DFT results

We ran HSE06@PBE on Rb2TeO3 (C2/m) ((010) biaxial strain, ε = -2%) and found that its computed energy gap is 4.80 eV. Experiment gives unstrained SiC (6H, P63mc) a band gap of 3.03 eV. We ran LDA on 6H-SiC (P63mc) ((0001) biaxial strain, ε = +2%) and found that its computed energy gap is 1.86 eV. When ordered InSe0.5S0.5 (P3m1) is calculated with PBEsol+D3(BJ), the computed energy gap is 0.38 eV. When ordered In0.5Al0.5Sb (R3m) (pressurized to 2 GPa) is calculated with GGA-PBE, the computed energy gap is 0.44 eV. When Sr3Al2Sn2 (Immm) is calculated with GGA-PBE, the computed energy gap is 0.00 eV. When B2 ScRu (Pm-3m) ((001) biaxial strain, ε = +0.75%) is calculated with GGA-PBEsol, the computed energy gap is 0.00 eV. When ordered AlSe0.75S0.25 (P3m1) ((0001) biaxial strain, ε = -1.5%) is calculated with r2SCAN+D3(BJ), the computed energy gap is 1.65 eV. When ordered InTe0.25Se0.25S0.5 (P3m1) ((0001) biaxial strain, ε = +1%) is calculated with HSE, the computed energy gap is 0.81 eV. When ScAlN2 (R-3m) is calculated with GGA-PBEsol, the computed energy gap is 0.70 eV. We ran PBEsol+SOC on PbGe9 (Imm2) (uniaxial strain ∥ [100]: -4.5%) and found that its computed energy gap is 0.00 eV. We ran rev-vdW-DF2 on P4S5 (P21/m) (uniaxial strain ∥ [001]: +0.75%) and found that its computed energy gap is 2.07 eV. We ran HSE06@PBE on an atomically thin sheet of ordered BiBr1.5I1.5 and found that its computed energy gap is 3.45 eV.